Calculated properties

* RbPO3 [#14]: r2SCAN+rVV10 mass per unit volume 3.40 g/cc, cohesive energy (E_coh) 5.07 eV atom⁻¹
* KCuS [#62]: r2SCAN+rVV10 mass per unit volume 2.62 g/cc, formation energy with respect to competing phases 36 meV/atom, cohesive energy (E_coh) 3.53 eV atom⁻¹
* AlSbBr6 [#8]: r2SCAN+rVV10 mass per unit volume 3.83 g/cc, formation energy with respect to competing phases 20 meV/atom, cohesive energy (E_coh) 2.85 eV atom⁻¹
* Li2NbVO6 [#5], NSP calculation: r2SCAN+U mass per unit volume 3.12 g/cc
* UO3 [Cmmm]: r²SCAN mass per unit volume 6.10 g/cc, formation energy with respect to competing phases 57 meV/atom, cohesive energy (E_coh) 6.66 eV atom⁻¹; vs experiment: UO3 (γ): density 8.02 g/cm³
* La2MgSb4 [#129]: r²SCAN mass per unit volume 6.32 g/cc, formation energy with respect to competing phases 102 meV/atom, cohesive energy (E_coh) 3.74 eV atom⁻¹, D(E_F) 0.41 per eV per atom
* Ce2AsO2 [P-3m1]: r²SCAN mass per unit volume 6.79 g/cc, formation energy with respect to competing phases -13 meV/atom, cohesive energy (E_coh) 6.27 eV atom⁻¹, D(E_F) 1.08 per eV per atom
* Rb6C36ClF5 [#6]: r2SCAN+rVV10 mass per unit volume 2.97 g/cc, formation energy with respect to competing phases 27 meV/atom, cohesive energy (E_coh) 6.68 eV atom⁻¹
* Rb2MnCl4 [#55]: r²SCAN mass per unit volume 2.92 g/cc, formation energy with respect to competing phases 53 meV/atom, cohesive energy (E_coh) 3.38 eV atom⁻¹; vs experiment: Rb2MnCl4 (K2NiF4 type, I4/mmm): density 2.96 g/cm³ (pycnometry)
* BaCdZn [P63/mmc]: r²SCAN mass per unit volume 5.62 g/cc, formation energy with respect to competing phases 51 meV/atom, cohesive energy (E_coh) 1.79 eV atom⁻¹, D(E_F) 0.74 per eV per atom
* AgBaOBr [#51]: GGA-PBE mass per unit volume 4.60 g/cc, formation energy with respect to competing phases 71 meV/atom, cohesive energy (E_coh) 3.75 eV atom⁻¹
* NbVCN [P-3m1]: r²SCAN mass per unit volume 7.09 g/cc, formation energy with respect to competing phases 104 meV/atom, cohesive energy (E_coh) 6.77 eV atom⁻¹, D(E_F) 0.56 per eV per atom
* CsRbO [#31]: r²SCAN mass per unit volume 4.49 g/cc, cohesive energy (E_coh) 2.47 eV atom⁻¹
* Fe2VO3F3 [#1]: r2SCAN+U mass per unit volume 4.58 g/cc, formation energy with respect to competing phases 92 meV/atom
* RbOsO4 [#88]: r²SCAN mass per unit volume 4.98 g/cc
* CsCuZrS3 [#63]: GGA-PBE mass per unit volume 4.34 g/cc, formation energy with respect to competing phases -78 meV/atom, cohesive energy (E_coh) 4.57 eV atom⁻¹
* Mg2ZrI6 [#164]: r2SCAN+rVV10 mass per unit volume 4.90 g/cc, formation energy with respect to competing phases 74 meV/atom, cohesive energy (E_coh) 3.13 eV atom⁻¹
* Zr2Cd4O [#164]: r²SCAN mass per unit volume 8.06 g/cc, formation energy with respect to competing phases 127 meV/atom, cohesive energy (E_coh) 3.43 eV atom⁻¹, D(E_F) 0.46 per eV per atom
* Cs3OCl [#63]: r²SCAN mass per unit volume 4.27 g/cc, formation energy with respect to competing phases 31 meV/atom, cohesive energy (E_coh) 2.80 eV atom⁻¹
* RuOClF2 [#136]: r2SCAN+rVV10 mass per unit volume 3.84 g/cc, cohesive energy (E_coh) 3.87 eV atom⁻¹
* TaRhB [#63]: r²SCAN mass per unit volume 13.38 g/cc, cohesive energy (E_coh) 7.20 eV atom⁻¹, D(E_F) 0.624 per eV per atom
* Cs2CoO3 [#187]: r2SCAN+U mass per unit volume 3.43 g/cc, formation energy with respect to competing phases 155 meV/atom
* TaMnCo2Sb2 [#122]: GGA-PBE mass per unit volume 9.53 g/cc, formation energy with respect to competing phases 0 meV/atom, cohesive energy (E_coh) 4.79 eV atom⁻¹, D(E_F) 0.41 per eV per atom
* Cs3BP2 [C2/c]: r2SCAN+rVV10 mass per unit volume 3.62 g/cc, formation energy with respect to competing phases -128 meV/atom, cohesive energy (E_coh) 3.21 eV atom⁻¹; vs experiment: Cs3BP2 (phase not stated): density 3.548 g/cm³ (single crystal, calculated from X-ray cell)